Computed values

formula, case, method, remark, result
Li substituted at the Ru position in non-crystalline Ru50Ti50, unweighted average over sites, PBEsol on r2SCAN geometries, not checked against measurements; a learned potential made the glass; sites were chosen for an easy hop of the host's atom, "binding energy with an adjacent ruthenium vacancy, positive when binding is favorable -0.28 eV"
Sn substituted at the Ru position in non-crystalline Ru80P20, unweighted average over sites, PBEsol on r2SCAN geometries, not checked against measurements; a learned potential made the glass; sites were chosen for an easy hop of the host's atom, "binding energy with an adjacent ruthenium vacancy, positive when binding is favorable 0.58 eV"
Sn substituted at the Ru position in non-crystalline Ru72B28, unweighted average over sites, DFT (r2SCAN), not checked against measurements; a learned potential made the glass; some hops differ from the host atom's; sites were chosen for an easy hop of the host's atom, "binding energy with an adjacent ruthenium vacancy, positive when binding is favorable 0.46 eV"
Zr substituted at the Ru position in non-crystalline Ru70Ta30, unweighted average over sites, DFT (r2SCAN), not checked against measurements; a learned potential made the glass; some hops differ from the host atom's; only 2 sites gave a value; sites were chosen for an easy hop of the host's atom, "binding energy with an adjacent ruthenium vacancy, positive when binding is favorable 0.96 eV"
Ag on Ru's site in amorphous Ru50Ti50, mean over sites, RPBE on r2SCAN geometries, not checked against measurements; a learned potential made the glass; sites were chosen for an easy hop of the host's atom, "binding energy with an adjacent ruthenium vacancy, positive when binding is favorable 0.06 eV"
Bi substituted at the Ru position in non-crystalline Ru80P20, unweighted average over sites, RPBE on r2SCAN geometries, not checked against measurements; a learned potential made the glass; some hops differ from the host atom's; sites were chosen for an easy hop of the host's atom, "binding energy with an adjacent ruthenium vacancy, positive when binding is favorable 0.91 eV"
P substituted at the Ru position in non-crystalline Ru50Ta50, unweighted average over sites, PBEsol on r2SCAN geometries, not checked against measurements; a learned potential made the glass; only 2 sites gave a value; sites were chosen for an easy hop of the host's atom, "binding energy with an adjacent ruthenium vacancy, positive when binding is favorable 0.13 eV; jump barrier into an adjacent ruthenium vacancy 0.67 eV"
Pd substituted at the Ru position in non-crystalline Ru72B28, unweighted average over sites, RPBE on r2SCAN geometries, not checked against measurements; a learned potential made the glass; some hops differ from the host atom's; sites were chosen for an easy hop of the host's atom, "binding energy with an adjacent ruthenium vacancy, positive when binding is favorable 0.36 eV"